Simulation summary

Task: estimate the r2SCAN result for the (0001) surface plane of Mn5O8 in R-3m (remark: on (0001), O next to Mn, H to O).
Answer: energy of H2O's fragments side by side in r2SCAN 0.05 eV

Task: estimate the HSE06 result for BiAlO3 in R-3.
Answer: computed band gap 4.3 eV

Q: What does r2SCAN give for BaRuIrB2 in I-4m2?
A: The shear modulus is 45 GPa and the Young's modulus is 117 GPa.

Q: What does r2SCAN give for Sc6GeN5 in P4mm (no spin)?
A: The density is 4.25 g/cm³, the cohesive energy is 6.10 eV/atom and the states at Fermi level is 0.289 per eV per atom.

Q: What does r2SCAN give for the (011) surface plane of Magnéli phase V8O15?
A: The surface energy is 1.1 J/m2.

Task: estimate the r2SCAN result for Li2CeCl6 in P42/mnm.
Answer: formation energy -2.2 eV/atom

Task: estimate the r2SCAN+rVV10 result for (AsH3)(H2S)3(As4S4)4 in P1.
Answer: volume 23 Å³/atom

Task: estimate the r2SCAN, against HSE06's band edges result for a nitrogen atom occupying an oxygen lattice site in Li5NbO5 in C2/m.
Answer: defect's classical barrier to capture 0.29 eV and peak energy of the acceptor's emission 1.29 eV

Task: estimate the HSE06 result for RaGe4O9 in Pna21.
Answer: computed band gap 4.9 eV

Q: What does r2SCAN give for CaYSi2Te6 in R3?
A: The net magnetic moment is 0.0 μB/atom.

Q: What does r2SCAN give for Ni18SiSb17 in P-62m?
A: The volume is 17 Å³/atom.

Task: estimate the r2SCAN result for TaW2MoTcO15 in P-1.
Answer: bulk modulus 35 GPa